DFT results

Ba2SrMgS4 [P2/m] was studied in BEEF-vdW, where its m_e* equals 0.48 m₀.